Computed values

- rhombohedral Zn3Sc2O6 (space group R3m): DFT-PBEsol electron band mass 0.32 m0
- NaAgClBr (space group R3m): DFT-PBE average volume per atom 25 Å^3/atom